formula; space group; case; method; remark; result
H in fcc Ir at the Σ = 11 symmetric tilt boundary, GB plane (113), rotation axis [1-10]; -; 1 solute atom per 0.86 nm²; DFT (r2SCAN); not checked against measurements; free-surface segregation energy from an interstitial site in bulk Ir (negative if bound) (solute at its most stable site on either fracture surface) -1.89 eV
Sn at the Mo/SiO₂ coincidence phase boundary, (110) plane of Mo against the O-terminated (0001) plane of α-quartz SiO₂; -; most compressed Mo site, solute density 1/1.19 nm⁻², coincidence cell 17:6, twist 4.7°, ε(SiO₂) = -0.9%, -4.3%; DFT (r2SCAN); "not checked against measurements; an idealized interface, with no sites tried inside the SiO2; the partner has distorted"; segregation energy from a substitutional site in bulk Mo (negative if bound) 0.20 eV
bare Ru(0001) slab; -; "reaction RuO4 → RuO3* + O* at a full inhibitor layer of 1,3-dimethylimidazol-2-ylidene (bound by IMe → C5H7N2* + ½ H2; 3.8 per nm²), 1.57 nm² of surface per supercell"; rev-vdW-DF2//r²SCAN+rVV10; "not checked against measurements; the inhibitors move aside, over an unknown barrier"; reaction energy (from the separated reactants to the adsorbed products) -2.34 eV
N on O's site with added F near the interface of amorphous SiO2 on amorphous InGaZnO4 (model 2); -; 1.5 Å into the amorphous InGaZnO4 from interface 1; hybrid DFT (HSE06); "one site in one model; this method missed its lab check"; isotropic N-14 hyperfine coupling of the atom with the most spin (charge state +1) 22.6 MHz
F on O's site in amorphous In-Ga oxide (In:Ga = 3:1); -; at an O site originally bonded to Ga at 1.81 Å, Ga at 1.99 Å, In at 2.10 Å, Fermi level at the conduction band minimum, against ½F2 and ½O2; DD-PBE0; "a learned potential made the glass; not checked against measurements; one site in one model; includes a lasting rearrangement of the glass"; formation energy (charge -1) 0.55 eV
CH₂-bridged OSG (SiCOH) with CH₂ at 25% of the bridging sites (modeled as Si₃₂C₁₆O₄₈H₃₂); -; reaction Si-C + HCl → Si-Cl + H-C of one molecule with one Si-C bond, a single 1.9 Å bond, picked for its low product energy, between the attacked Si (bound to 1 O, 3 C) and the leaving C (bound to 2 H, 2 Si, angles to the bond 108°, 109°, 117°); r²SCAN on r²SCAN+rVV10 geometries; "barely checked against measurements; the glass is a bond-switching model; probably about 0.2 eV too low, to judge by coupled cluster on molecules"; "transition-state energy (relative to the free gas and the empty glass) 2.32 eV; activation barrier (from the molecule's lowest state beside the bond) 2.29 eV"
amorphous WO₃ slab with a surface OH density of 4.1 per nm², modeling the native oxide on tungsten; -; "reaction C3H9Si* + H2 → C3H10Si + H* at a full inhibitor layer of (dimethylamino)trimethylsilane (bound by SiMe3(NMe2) + H* → SiC3H9* + C2H7N; 2.7 per nm²), supercell area 1.46 nm², p_gas = 10 Pa"; transition-state theory on HSE06-D3(BJ)//r²SCAN+rVV10; "r2SCAN+rVV10 missed its lab check on layers' densities and losses; a higher saddle may lie on the way; one patch of a glass that a learned potential made; the loss may only thin the layer"; "log10 of the net rate per site in s⁻¹, ignoring competing reactions (150 °C) -24.2; log10 of the net rate per site in s⁻¹, ignoring competing reactions (250 °C) -18.9; log10 of the net rate per site in s⁻¹, ignoring competing reactions (350 °C) -15.4; log10 of the net rate per site in s⁻¹, ignoring competing reactions (450 °C) -12.8"
interstitial F at the coincidence interface of Si-terminated NiSi2(111) with Ti-terminated TiN(111); -; areal solute density 1/0.88 nm⁻², commensurate 7:12 surface cells, θ = 10.9°, ε(TiN) = -2.8%, -2.8%; DFT (PBEsol); "the same calculation in r2SCAN missed its lab check; an idealized interface, with no sites tried inside the TiN; the conductor would break within itself first"; Rice-Wang change in the work of separation per solute atom (negative if embrittling) (solute on the TiN fracture surface) -2.55 eV
bulk tetragonal WSi2; -; stress-free; r²SCAN+rVV10; not checked against measurements; "lattice constant a 3.205 Å; lattice constant c 7.793 Å"
otherwise H-terminated Ge(001)-(2×1) with one Sb atom as the dimer partner of the first atom; -; reaction Cl* + H* → HCl(g) (recombinative desorption) at neighbouring atoms of two dimers in one row (Ge-Cl and Ge-H), Sb site unoccupied by H, 2.56 nm² periodic cell; r²SCAN+rVV10; "this method missed its lab check on barriers; no saddle was found"; activation barrier 2.33 eV
NiAl(111) surface; Pm-3m; 16.5 Å slab cleaved between layers 0.83 Å apart to expose Ni and Al on opposite faces, positions optimized in the 1×1 cell, aluminum lying 0.50 Å below the highest atom of the nickel face; DFT (r2SCAN); -; "outward displacement from the bulk site 0.07 Å; lateral displacement from the bulk site 0.00 Å; Bader charge 1.66 e; shortest Al-Ni distance 2.389 Å"
non-crystalline In–Ga–Zn oxide with [In]:[Ga]:[Zn] = 3:1:2; -; "O atom (neighbours Ga at 1.88 Å (which has 3 O), Zn at 1.96 Å (4 O), In at 2.24 Å (5 O), Zn at 2.31 Å (4 O); 2.24 Å from the defect) at an O vacancy (charge 0; the missing O was bonded to 2 In, 1 Ga and 1 Zn; nearest metals Ga at 1.5 Å, In at 1.9 Å, Zn at 2.0 Å, In at 2.6 Å and Ga at 3.0 Å)"; LAK on r²SCAN geometries; "such values missed their lab check; a learned potential made the glass"; "quadrupole coupling C_Q of ¹⁷O -2.98 MHz; field-gradient asymmetry η 0.78"
cyclo[C(CH₂CH₃)CH₂CH₂CH₂CH₂]* to cyclo[C(CH₂CH₃)CH₂CH₂CH₂CH]* + H* over Ru/Si-terminated CsCl-type RuSi(110); -; -; rev-vdW-DF2; this method missed its lab check; activation barrier from the adsorbed reactant 0.30 eV
Si(001) with an overlayer of SiO₂; -; "Si atom (bonded to 4 O at 1.60 to 1.62 Å; 5.6 Å into the amorphous SiO2 from the interface) (the lower in binding energy of 2 such) in a stack"; r²SCAN ΔSCF on HSE06 geometries; "atoms' shifts narrowly missed their lab check; one small model of the interface; the frozen core made Si's shifts 12% too large in test molecules; includes this model's interface dipole"; core-level Si 2p binding-energy shift (relative to the mean line inside the Si) 4.05 eV
aqueous-phase H₃PO₄ attack cleaving the Nb–N linkage of the NbO(OH)₂-NHNbO(OH)₂ cluster representing an oxidized niobium nitride surface; -; pathway with the entering group first bound to the metal, at 1 M etchant with 3 more explicit waters; ωB97M-V/C-PCM//B3LYP-D4; "this method missed its lab check; includes the metal's uptake of water; the metal may hold too few waters; forms with a further bridge, which can be much lower, were left out"; "Gibbs energy of the third intermediate relative to the separated reactants (with the bond whole and a new group other than water on the metal, 25 °C) -111.5 kJ/mol; Gibbs energy of the fourth transition state relative to the separated reactants (Nb-N breaks, 25 °C) -96.3 kJ/mol; Gibbs energy of the product complex relative to the separated reactants (25 °C) -132.2 kJ/mol"
amorphous TiO2 with 4.1 OH per nm²; -; reaction HfCp(NMe2)3 → Hf(C5H5)(NMe2)2* + NMe2* (HfCp(NMe2)3 = (cyclopentadienyl)tris(dimethylamido)hafnium), 1.46 nm² cell; r²SCAN+rVV10; "this method missed its lab check on barriers; a higher saddle may lie on the way; one patch of a glass that a learned potential made; the adsorbed molecule has a nearly broken bond"; activation barrier (from the adsorbed state) 0.16 eV
gaseous TaI⁺; -; quartet, cation of: tantalum monoiodide; r²SCAN-D4//ωB97X-D3(BJ); the doublet is spin-contaminated, so the true gap may differ much; electronic energy of the doublet relative to the quartet 0.34 eV
Cl atom adsorbed on the Si/Ti-terminated (0001) surface of Ti₅Si₃; -; -; optB88-vdW//rev-vdW-DF2; "the same calculation in rev-vdW-DF2 missed its lab check on binding energies; the program warned about an electronic state"; "harmonic free energy of adsorption at 10 Pa (200 °C) -4.01 eV; harmonic free energy of adsorption at 10 Pa (300 °C) -3.80 eV; harmonic free energy of adsorption at 10 Pa (400 °C) -3.59 eV"
non-crystalline In–Ga–Zn oxide with [In]:[Ga]:[Zn] = 1:1:4; -; "O atom (bonded to 4 Zn; 3.60 Å from the defect) at interstitial H (charge +1; as a hydroxyl; nearest metals Ga at 2.5 Å, Zn at 2.5 Å, Zn at 2.5 Å, Zn at 2.6 Å and Zn at 2.9 Å)"; LAK on r²SCAN geometries; "such values missed their lab check; a learned potential made the glass"; quadrupole coupling C_Q of ¹⁷O 1.25 MHz
monoclinic HfO₂; P2₁/c; carbon in an interstitial position (Cᵢ), charge +4, C1 symmetry, local vibrational mode: the 3rd highest of 4; DFT (r2SCAN); "its lab check passed, but had no case like this; the structure may be metastable in r2SCAN"; isotope shift of the harmonic wavenumber (¹³C in place of ¹²C at the defect's C) -27.9 cm-1
gaseous CoF(CO); -; name: carbonylfluorocobalt; ωB97M-V//ωB97X-D3(BJ); -; "Co 3d share of the orbital emptied by vertical ionization 88 %; F 2p share of the orbital emptied by vertical ionization 4 %; root-mean-square radius of the orbital emptied by vertical ionization 1.0 Å"
a-SiO₂ (4.1 OH/nm²); -; dicobalt hexacarbonyl tert-butylacetylene adsorbed, supercell area 1.45 nm², p_gas = 10 Pa; transition-state theory on optB88-vdW//r²SCAN+rVV10; "not checked against measurements; one patch of a glass that a learned potential made; the slab has a lower form"; log10 of the equilibrium fractional coverage by the intact molecule, ignoring reactions (250 °C) -3.5
gas-phase reaction MnCp2 + H2O → MnCp(OH) + CpH; -; -; ωB97M-V//PBE0-D3(BJ); "not checked against measurements; a ground state's spin is unsure"; "reaction enthalpy at 298 K 39.9 kJ/mol; Gibbs energy of reaction at 298 K and 1 bar 31 kJ/mol; Gibbs energy of reaction at 500 K and 1 bar 24 kJ/mol; Gibbs energy of reaction at 700 K and 1 bar 17 kJ/mol"
Al₃Ta; I4/mmm; off-center substitutional Cl at the Ta site, D0_22 structure; DFT (PBEsol); not checked against measurements; "formation energy relative to that of Cl's most stable site (extreme Al-rich limit, where a native defect costs no energy) 0.00 eV; formation energy relative to that of Cl's most stable site (extreme Ta-rich limit, where a native defect costs no energy) 0.31 eV; formation energy relative to that of Cl's most stable site (chemical potentials midway between their two extremes) 0.00 eV"
gas-phase reaction Sb(NEt2)3 → Sb(NHEt)(NEt2)2 + C2H4; -; -; ωB97M(2)//PBE0-D3(BJ); not checked against measurements; activation enthalpy at 298 K (one step) 261.5 kJ/mol
Al(CH₃)₂Cl on Al-terminated RuAl(100); -; -; rev-vdW-DF2; -; "zero-point energy change on adsorption 0.03 eV; net Bader charge on the adsorbate -0.38 e; work function change on adsorption (one adsorbate per 1.07 nm²) 0.31 eV; highest harmonic wavenumber of the adsorbate 3003 cm-1"
initially clean AlN(10-10) after adsorption of 4.3 H atoms per nm²; -; periodic surface cell, 0.93 nm² in area; r²SCAN+rVV10; from a provisional projection; "mean ICOHP of the intact back bonds to N before the modification (surface Al bonded to 1 H of the added atoms) -6.41 eV; mean ICOHP of the intact back bonds to N after the modification (surface Al bonded to 1 H of the added atoms) -5.17 eV"
amorphous InGaZnO4 with 6.9 OH per nm²; -; "HfCl4 adsorbed on a full inhibitor layer of (dimethylamino)trimethylsilane (bound by SiMe3(NMe2) + H* → SiC3H9* + C2H7N; 3.4 per nm²), less one molecule per cell,, 1.16 nm² cell"; r²SCAN+rVV10; "not checked against measurements; it binds more strongly between the inhibitors; one patch of a glass that a learned potential made; the slab has a lower form"; molecular adsorption energy (negative if bound) -0.51 eV
ZrO2; Pca21; Ti on Zr's site, in the growth that favours it most, with chemical potentials relative to the elements of -7.83 eV for Ti and -8.99 eV for Zr; r²SCAN with HSE06 band edges; not checked against measurements; "formation energy with Fermi level at valence band top (charge +2) -1.17 eV; formation energy with Fermi level at valence band top (charge 0) 0.59 eV; formation energy with Fermi level at valence band top (charge -1) 4.61 eV; formation energy with Fermi level at valence band top (charge -2) 9.45 eV; formation energy with Fermi level in mid gap 0.59 eV"
one tungsten atom on an unsupported 1T-phase HfS₂ monolayer with one sulfur vacancy on the upper side; -; adsorbed from above, 47-atom sheet supercell; r²SCAN+rVV10; -; "highest filled level relative to the vacuum (on the atom's side) -5.51 eV; lowest empty level relative to the vacuum (on the atom's side) -4.69 eV"
two-atom system of uncharged Se and Tl in free space; -; lowest state identified, spin-unrestricted SCF; scalar-relativistic r²SCAN; -; "expectation value of S² (1.4 Å apart) 0.75; expectation value of S² (1.5 Å apart) 0.75; expectation value of S² (1.6 Å apart) 0.76; expectation value of S² (1.8 Å apart) 0.76; expectation value of S² (2 Å apart) 0.76; expectation value of S² (2.2 Å apart) 0.76"
an isolated pair of neutral Al and V atoms; -; lowest electronic state found, relative to the separate atoms; scalar-relativistic MP2; not checked against measurements; "interaction energy (0.15 Å apart) 10382.7 eV; interaction energy (0.2 Å apart) 5930.2 eV; interaction energy (0.25 Å apart) 3745.3 eV; interaction energy (0.3 Å apart) 2561.6 eV; interaction energy (0.35 Å apart) 1760.0 eV; interaction energy (0.4 Å apart) 1225.3 eV"